1. (110) surface of molybdenum with a 2×1 superstructure of oxygen in threefold hollows at half-monolayer coverage, C atom (in C4H9S; bonded to 2 H, C and S) of reacted BuSH (split into C4H9S (on Mo) and H (on Mo)), coverage 0.89 per nm²: PBEsol ΔSCF on r2SCAN+rVV10 geometries (remark: not checked against measurements; other products may be lower) core-level C 1s binding-energy shift (relative to C bonded to 2 H, C and S in gaseous BuSH, after adding the adsorbate-free surface's work function) -1.50 eV
2. hydroxyl-covered wurtzite-type ZnO(0001) bearing 5.6 bridge-bonded OH groups per square nanometer, surface Zn atom (bonded to 4 O; 1.3 Å below the adsorbate-free surface's top heavy atom; one of 2 alike) beside intact adsorbed acetic acid, coverage 0.92 per nm²: HSE06 ΔSCF on r2SCAN+rVV10 geometries (remark: the slab has an unscreened polarization field; the slab's own field lowers the top's lines by roughly 0.2 eV against the substrate's; its calibration, in a metal, may not carry over; at best metastable, as a reacted form is lower; a bond of the surface opens) Zn 2p3/2 XPS peak position on a binding-energy scale zeroed at the adsorbate-free surface's vacuum level and calibrated with one measured line 1024.54 eV
3. V_O near the interfaces of SiO₂ on polar-terminated GaN, 5.9 Å into the amorphous SiO2 from interface 2, the N face, (000-1), of GaN against SiO2, at a site bonded to 2 Si, Fermi level at the VBM of GaN, against O2 molecules: HSE06 (remark: one site in one model; not checked against measurements) defect formation energy in charge state 0 5.70 eV
4. gaseous 4-NCC6H4NH2, name: 4-aminobenzonitrile: r2SCAN-D4//ωB97X-D3(BJ) adiabatic ionisation energy 7.97 eV
5. Gd-doped polar orthorhombic HfO₂ (Pca2₁) with Gd on 6.25% of cation sites and charge-compensating vacancies on 1.56% of O sites, (111) film at -3% biaxial strain, one quasi-random Hf30Gd2O63 cell, single domain, axis 1 the long one and 3 along the polarization as counted from fluorite: r2SCAN+rVV10 (remark: not checked against measurements) C11 440 GPa, C22 412 GPa, C33 396 GPa, C23 142 GPa, C13 154 GPa, C12 191 GPa
6. Si(100)-(2×1) passivated with one Br per dimer atom (two per dimer), etch step (*Si)2SiBr2 + Br(g) → (*Si)SiBr3 + *Si• (Br• breaking the Si-Si back bond; once the site has reacted with 1 Br2), 1.18 nm² cell: r2SCAN+rVV10 (remark: includes the strain of a crowded layer; its electronic state is in doubt; one ligand starts as a bridge to another atom; other bonds change too; the saddle covers only part of the step) difference in zero-point energy between the transition state and the adsorbed state (TS minus adsorbed) -0.01 eV
7. Cl/Ge(110), reaction GeH4(g) + Cl* → GeH3* + HCl(g) (exchange with a surface group; the two bonds swap partners) at a surface Ge atom, 1.36 nm² cell: transition-state theory on ωB97M-V//r2SCAN+rVV10 (remark: not checked against measurements; includes the strain of a crowded layer) log10 of the number of barrier crossings per second per free site from the gas at 1 Torr, 300 °C -19.4, log10 of the number of barrier crossings per second per free site from the gas at 1 Torr, 400 °C -16.0, log10 of the number of barrier crossings per second per free site from the gas at 1 Torr, 500 °C -13.6, base-10 logarithm of the rate constant (s⁻¹) at 300 °C, with the adsorbed state as the initial state -12.5, base-10 logarithm of the rate constant (s⁻¹) at 400 °C, with the adsorbed state as the initial state -9.1
8. an antiparallel bilayer of PtSe2 in AbC AcB stacking, at +2% biaxial strain, sites lettered from the bottom, anions in capitals: r2SCAN+rVV10 (remark: not checked against measurements) interlayer spacing d (between the facing atomic planes) 2.904 Å, electrostatic potential offset between vacuum plateaus (top minus bottom) 83.7 mV, interlayer shear phonon frequency with the layers treated as rigid 17.2 cm-1, interlayer breathing frequency ωLB in the rigid-layer model 26.4 cm-1, mean on-site electrostatic potential of the top layer with respect to that of the bottom layer 73.5 mV, electron transfer from the bottom layer to the top layer -3.09 ×10¹² cm⁻²
9. an isolated pair of neutral Br and Ru atoms, lowest electronic state found, head-on collision, by centre-of-mass energy: scalar-relativistic CCSD(T) (remark: not checked against measurements) apsis of the collision at 1000 eV 0.639 Å, apsis of the collision at 3000 eV 0.4604 Å
10. gas-phase dissociation Ni(CO)2(PMe3)⁺ → Ni(CO)2⁺ + PMe3: ωB97M-V//ωB97X-D3(BJ) (remark: not checked against measurements; far from the other functionals; the double hybrid and the other functionals disagree) dissociation energy at 0 K 2.28 eV
11. CH₃NCH on the Al/Ni-terminated (110) surface of NiAl: optB88-vdW//rev-vdW-DF2 (remark: the same calculation in rev-vdW-DF2 missed its lab check) formation energy relative to CH₄(g), NH₃(g) and H₂(g) 2.11 eV
12. clean (111) surface of copper, surface Cu atom (bonded to H and 9 Cu; level with the adsorbate-free surface's top heavy atom; one of 3 alike) beside reacted Ge2H6 (split into Ge2H5 (on Cu) and H (on Cu)), coverage 1.14 per nm²: PBEsol ΔSCF on r2SCAN+rVV10 geometries (remark: its lab check passed, but had no case like this; other products may be lower) Cu 2p3/2 XPS peak position on a Fermi-referenced binding-energy scale calibrated with one measured line 932.76 eV, Cu 2p3/2 binding energy shift relative to the substrate peak -0.05 eV
13. B occupying a single Si vacancy 1.4 Å below the MnP-type RhSi(011) surface with Si termination, axes b < a < c: RPBE on rescaled rev-vdW-DF2 geometries (remark: the same calculation in rev-vdW-DF2 missed its lab check on pure metals) formation energy of substitutional B at the Si site relative to BH₃(g) − 3/2 H₂(g) and Si(s) 0.92 eV, segregation energy E_seg with respect to the same type of site at a depth of 4.2 Å (negative if this site is favoured) -0.14 eV
14. gas-phase dissociative electron attachment e⁻ + P(OMe)3 → P(OMe)2 + OCH3⁻: CCSD(T)//ωB97X-D3(BJ) (remark: not checked against measurements) 0 K thermochemical threshold energy 2.48 eV
15. HfO₂ (bulk) in P21/c, etch reaction HfO2(s) + 4 CH3SH(g) → Hf(SCH3)4(g) + 2 H2O(g): ωB97M-V//r2SCAN+rVV10 (remark: only r2SCAN+rVV10 has a lab check's verdict) overall ΔE per removed atom 3.94 eV
16. amorphous Si₃N₄ surface with 4.3 NH₂ nm⁻² and 4.3 NH nm⁻², reaction Mo(CO)6 → MoC6O6(NH2)* (in which the surface's Si-N bond parts, with what it took from the surface in brackets) at a full inhibitor layer of methanesulfonic acid (bound by MeSO3H + NH2* → CH3SO3* + NH3; 3.4 per nm²), less one molecule per cell,, 1.16 nm² cell, gas at 10 Pa: transition-state theory on r2SCAN+rVV10 (remark: not checked against measurements; its edge-sharing tetrahedra may be unusually reactive; one patch of a glass that a learned potential made; the product can fall back, so it assumes a further step that takes 1 s; the slab has a lower form; with estimated vibrations) log10(r_net / s⁻¹) per site at 150 °C, competing reactions neglected -17.4, log10(r_net / s⁻¹) per site at 250 °C, competing reactions neglected -15.6, log10(r_net / s⁻¹) per site at 350 °C, competing reactions neglected -15.2
17. the gas-phase dissociative electron attachment e⁻ + AuH → Au + H⁻: B2GP-PLYP-D3(BJ)//ωB97X-D3(BJ) (remark: not checked against measurements) 0 K thermochemical threshold energy 2.44 eV
18. polar orthorhombic (Pca21) HfO2 with Y on 12.5% of the cation sites and compensating vacancies on 3.12% of the O sites, (111) film at 0% biaxial strain, one quasi-random Hf28Y4O62 cell: r²SCAN (remark: not checked against measurements) mean static relative permittivity at constant strain 22.3, static relative permittivity εr along the film normal at constant strain 21.8, one third of the trace of the optical dielectric tensor 4.56, κ along the long axis a (static, fixed strain) 19.4, ε22^S (static) 23.0, static dielectric constant along the polar c axis at fixed strain 24.6
19. GaAs, B–H complex (B_Ga–Hᵢ), charge +1, atom: As with 1 H at 1.54 Å, 1 B at 2.14 Å and 2 Ga at 2.53 Å, 1.5 Å from the defect: HSE06 ΔSCF on r2SCAN geometries (remark: such values missed their lab check; one k-point can split like atoms by about 0.3 eV) EB(As 3d) − EB(As 3d, perfect crystal) 1.14 eV
20. electron-induced loss of a singly charged iodine cation from gas-phase RuO₂I₂ leaving neutral RuO₂I and 2 free electrons: CCSD(T)//ωB97X-D3(BJ) (remark: not checked against measurements; some of this molecule's thresholds have a large triples correction; includes a large, rough spin-orbit shift) 0 K thermochemical threshold energy 11.83 eV
21. gas-phase reaction Si2Cl6 + H2O → SiCl3(OH) + SiHCl3: r2SCAN-D4//PBE0-D3(BJ) (remark: not checked against measurements; the barrier from the reactants' complex may be much higher) single-step enthalpy barrier at 298 K from separated reactants 136.2 kJ/mol
22. TS2 (Si–O bond cleavage, SiO₂ model cluster Si(OSiH₃)F₂-OSiH₃, aqueous F⁻ etchant), 3 further explicit waters, etchant at 1 mol/L, associative path; at this point: Si-O forms: B3LYP-D4/C-PCM length of the Si–O bond to the leaving group 1.664 Å, imaginary-mode frequency νi (magnitude) 77 cm-1, length of the partially formed Si-O bond 2.778 Å, angle between the incoming and leaving groups at the reaction center 176 degrees
23. RuF₂* + H* -> RuF* + HF* step on the Al-terminated RuAl(100) slab: rev-vdW-DF2 (remark: this method puts whole depositions too far uphill) ΔE_rxn (species adsorbed separately) 1.50 eV
24. gas-phase reaction SnH3(iPr) → SnH4 + propene: ωB97M-V//PBE0-D3(BJ) (remark: not checked against measurements) single-step barrier height in enthalpy at 298 K 344.9 kJ/mol, GTS − G_reactants at 298 K and 1 bar, single step 345 kJ/mol, GTS − G_reactants at 500 K and 1 bar, single step 344 kJ/mol, GTS − G_reactants at 700 K and 1 bar, single step 344 kJ/mol
25. the aqueous cleavage of the Si-O bond of Si(OSiH3)2(OH)-OH (a cluster model of SiO2) by H3PO4, 3 further explicit waters, etchant at 1 mol/L, associative path: PBE0-D3(BJ)/SMD//B3LYP-D4 (remark: this method missed its lab check; in ωB97M-V/SMD it lies below a neighboring minimum, so is no barrier from that side) Gibbs free energy of the second transition state (H transfer) relative to the separated reactants at 25 °C 51.2 kJ/mol
26. LuPtGa in Pnma, r2SCAN structure, axes b < a < c: LAK + Boltzmann transport with a constant mean free path (remark: not checked against measurements) transverse orbital magnetoresistance Δρ/ρ at Bλ = 100 T nm (averaged over three axes) 2.4 %, transverse orbital magnetoresistance Δρ/ρ at Bλ = 1000 T nm (averaged over three axes) 50 %, ordinary (orbital) longitudinal magnetoresistance averaged over three axes at a field–mean-free-path product of 100 T nm 1.1 %, ordinary (orbital) longitudinal magnetoresistance averaged over three axes at a field–mean-free-path product of 1000 T nm 18 %
27. η2-CuAl in C2/m, (101) top surface, current in that plane and perpendicular to [010], single crystal with fully diffuse surfaces: r2SCAN + a Boltzmann size-effect model (remark: not checked against measurements; its bulk resistivity comes from a calculation that missed its lab check) resistivity at 295 K for a film thickness of 5 nm 15.7 micro-ohm cm, resistivity at 295 K for a film thickness of 10 nm 10.9 micro-ohm cm, resistivity at 295 K for a film thickness of 20 nm 8.16 micro-ohm cm
28. amorphous multicomponent oxide with In, Ga and Zn cations in a mole ratio of 2:3:1, O atom (neighbours Ga at 1.87 Å (which has 3 O), Ga at 1.87 Å (4 O), Ga at 1.96 Å (4 O); 3.08 Å from the defect) at an O vacancy (charge +1; the missing O was bonded to 2 In and 2 Ga; nearest metals Ga at 1.8 Å, Ga at 2.1 Å, In at 2.2 Å, In at 2.5 Å and Zn at 3.3 Å): LAK on r2SCAN geometries (remark: not checked against measurements; a learned potential made the glass; this form is never the stable one in HSE06) ¹⁷O isotropic hfcc -58.1 MHz, ¹⁷O HFC tensor principal value of least magnitude -50.6 MHz, principal value of A(¹⁷O) with the second-largest magnitude -50.7 MHz, largest-magnitude ¹⁷O A-tensor principal component -72.9 MHz
29. YPdSn in Pnma, r2SCAN structure, axes b < a < c: r2SCAN + Boltzmann transport with a constant mean free path (remark: not checked against measurements) transverse orbital magnetoresistance Δρ/ρ at Bλ = 100 T nm (averaged over three axes) 2.4 %, transverse orbital magnetoresistance Δρ/ρ at Bλ = 1000 T nm (averaged over three axes) 48 %, ordinary (orbital) longitudinal magnetoresistance averaged over three axes at a field–mean-free-path product of 100 T nm 1.4 %, ordinary (orbital) longitudinal magnetoresistance averaged over three axes at a field–mean-free-path product of 1000 T nm 25 %
30. the gas-phase dissociation Sc(OH) → Sc + OH: B2GP-PLYP-D3(BJ)//ωB97X-D3(BJ) (remark: not checked against measurements) bond dissociation energy (BDE) at 0 K 4.90 eV
31. C at a subsurface interstitial site of Nb(110), 1.6 C atoms/nm², most stable site up to 2.15 Å deep: r2SCAN+rVV10 on rescaled rev-vdW-DF2 geometries (remark: the same calculation in rev-vdW-DF2 missed its lab check on pure metals) reaction energy for CH₄(g) → C(absorbed) + 2 H₂(g) (negative if exothermic) 0.23 eV, energy relative to the adsorbed state C* -0.07 eV
32. a-SiO₂ (4.1 OH/nm²), N atom (in a molecule with no bond to the surface; bonded to 2 C and Zr; accepting an H bond from O; one of 4 alike) of intact adsorbed Zr(NEtMe)4, coverage 0.69 per nm²: HSE06 ΔSCF on r2SCAN+rVV10 geometries (remark: not checked against measurements; one small patch, and a learned potential made the glass; the surface is metastable, as it has a lower form; at best metastable, as a reacted form is lower) N 1s binding energy shift relative to N bonded to 2 C and Zr in gas-phase TEMAZ 0.79 eV